DFT results

A (100) film of CaPd2As2 (about 9 Å thick (on the ordered crystal's own axes), with P for the outermost As) was studied in r²SCAN, where its calculated electronic band gap equals 0.00 eV.
A thin film exposing the (11-20) face of Mg<sub>2</sub>SrCO (≈8-Å-thick layer with the outermost Sr substituted by Pb, indices in the ordered crystal's lattice basis) was studied in PBE+rVV10L, where its valence band maximum below the vacuum level equals 3.93 eV.
Within LDA, a neutral Zr vacancy in ZrNi4Zn in F-43m (24-atom cell) is found to have a D(E) averaged from about 0.4 eV below to about 0.4 eV above E<sub>F</sub> of 0.748 states/eV per atom.
A (0001) slab of beta-Sn<sub>3</sub>N<sub>4</sub> in P6<sub>3</sub>/m, #176 (slab thickness = 5.2 Å) was studied in PBE, where its electron work function equals 5.68 eV.
Within PBE+D3(BJ), a nanosheet of BiSbSeTe<sub>2</sub> in C2/m, #12 (thickness of 2 layers) is found to have an electron effective mass of 0.08 mₑ.
Au substituting for Cu in Cu in Fm-3m (1 in 27) was studied in LDA (VWN) (remark: doubtful: the k-mesh, or the interpolation on it, may be too coarse), where its D(E) averaged from about 0.4 eV below to about 0.4 eV above E<sub>F</sub> equals 0.295 states/eV per atom.
Within LDA, a (100) slab of SnNi<sub>2</sub>Sc<sub>2</sub> in P4/mbm, #127 (slab thickness = 7.0 Å) is found to have a specific surface energy of 1.96 J/m^2.
Within PBE, BiY<sub>2</sub>Sb in P4/mmm, #123 is found to have a bulk modulus B<sub>0</sub> of 57 GPa.
The (11-20) surface of GaAlN2 in R3m (7.8 Å film) was studied in PBEsol, where its electron affinity χ equals 3.76 eV.
ordered GeS<sub>0.5</sub>Se<sub>0.5</sub> in P2<sub>1</sub>/m, #11 was studied in SCAN, where its hole effective mass m<sub>h</sub>* harmonically averaged over directions equals 0.458 mₑ.
Within PBE, an As<sub>Se</sub> center (site 1 of 2) in ordered ZnS<sub>0.75</sub>Se<sub>0.25</sub> in P3m1, #156 (25% As substitution) is found to have a calculated ε(lowest unoccupied) − ε(highest occupied) of 0.000 eV.
A nanosheet of NbIr<sub>2</sub>BiS<sub>8</sub> in Pmn2<sub>1</sub>, #31 (thickness of 2 layers) was studied in r2SCAN+D3(BJ) (remark: doubtful), where its valence band maximum below the vacuum level equals 5.86 eV.
Within PBEsol, a sheet of MoSSe in P-3m1 (2 layers) is found to have a valence band maximum below the vacuum level of 5.71 eV.
The (100) surface of SiGe in Pmma (7.9 Å film, hydrogen-capped) was studied in PBE, where its electron affinity χ equals 3.33 eV.
Within PBE, a neutral P vacancy in K3P in P63/mmc (24-atom cell, K-rich) (remark: doubtful: it includes the strain energy of another functional's geometry) is found to have a defect formation energy of 1.84 eV.
A nanosheet of Pb<sub>5</sub>Ge<sub>3</sub>Se<sub>8</sub> was studied in PBE (remark: doubtful), where its electron affinity χ equals 3.05 eV.